- SnO2 (stannic oxide), sheet, uniaxial ΔL/L0 = +1% along the in-plane direction orthogonal to a shortest lattice vector: PBE effective mass of electrons 0.35 m0
- HfZrSiGeO8 (I-4m2), biaxially strained by +1.2% in the (001) plane: PET-MAD-S 1.6 (machine-learned potential) atomic volume 11.5 Å^3/atom
- CaNi2O4 (Cmcm): PBE magnetic moment 0.26 μ_B/atom
- Si4Ge3Sn (Cm), +2.4% uniaxial strain along [010], other dimensions held: PET-MAD-S 1.6 (machine-learned potential) energy relative to the unstrained structure 5.278 meV atom⁻¹, tension-positive uniaxial stress 3.052 GPa
- Na2CO3 (soda ash) (C2/m), biaxially strained by +1.2% in the (100) plane: revPBE+D3(BJ) (remark: doubtful) reciprocal of the direction-averaged inverse hole effective mass 2.961 m0
- CsY2CAs (P4mm), biaxially strained by +1% in the (001) plane: PET-MAD-S 1.6 (machine-learned potential) energy relative to the unstrained structure 2.195 meV atom⁻¹, ⟨σ∥⟩ (tension positive) 0.998 GPa
- ordered Sn0.5Si0.5O2 (R-3m): PBE atomic volume 22.8 Å^3/atom
- HgPtF6 (R-3m), in the PbPtF6 lattice: PBE0@PBE calculated lowest direct band-gap energy E_dir 2.672 eV
- NaMn2InSe4 (I-42m): optB88-vdW calculated lowest direct band-gap energy E_dir 1.589 eV
- BaPbHf2O6 (Pmm2): PBEsol (remark: doubtful) formation energy per atom -3.07 eV atom⁻¹
- In2AlSb3 (P3m1), uniaxial strain ε = -1% along [11-20]: PBE0 calculated VBM–CBM gap 1.72 eV
- WMo2Si6 (C222), -4.5% uniaxial strain along [010]: r²SCAN atomic volume 13.0 Å^3/atom
- Ta5VN6 (P-6): r²SCAN cell length a 5.172 Å, c lattice constant 5.743 Å, density 12.98 g/cc, mean nearest-neighbour distance 2.070 Å, distance from nitrogen to the closest atom in its first coordination shell 2.033 Å, distance from nitrogen to the furthest atom in its first coordination sphere 2.164 Å
- Ti3NiSi4 (Pm), under an applied pressure of 2.5 GPa: PBEsol distance from silicon to the furthest atom in its first coordination sphere 2.952 Å, (V − V0)/V0 -1.848 %
- Y4GaAlAs6 (P3m1): HSE03 calculated VBM–CBM gap 1.03 eV
- Sr2Cu2SiGe (Pmm2), biaxially strained by +1% in the (001) plane: PET-MAD-S 1.6 (machine-learned potential) energy relative to the unstrained structure 1.312 meV atom⁻¹, ⟨σ∥⟩ (tension positive) 0.905 GPa
- SnSeTe (P-3m1), on the lattice of WSeTe: PBE calculated VBM–CBM gap 0.00 eV
- BAs (boron arsenide) (P63/mmc): GFN1-xTB (tight binding) (remark: doubtful: it relaxed to a cell whose proportions differ from the given one's by over 8%) mean density of states in a window of roughly ±0.2 eV centred on EF 0.412 states/eV per atom, average Fermi velocity 9.156 10⁵ m/s, energy relative to zinc blende 993.9 meV atom⁻¹
- InAg3O2 (Cmme): PBEsol atomic volume 18.0 Å^3/atom
- Sc2AlN3 (I4/mmm), uniaxial strain ε = +2% along [110]: r²SCAN (remark: without LO-TO splitting) ω_max(Γ) 744 cm^-1
- PtAuCuAl (Pmmm), under an applied pressure of 9 GPa: PBEsol mean density of states in a window of roughly ±0.2 eV centred on EF 0.352 states/eV per atom
- ordered Hg0.5Zn0.5Te (P-4m2), biaxially strained by +1.5% in the (110) plane: PBE calculated VBM–CBM gap 0.00 eV
- Cs2ScInBr6 (Fm-3m): PBE formation energy per atom -1.69 eV atom⁻¹
- CdSnSe2 (P4/nmm): RPBE calculated VBM–CBM gap 0.00 eV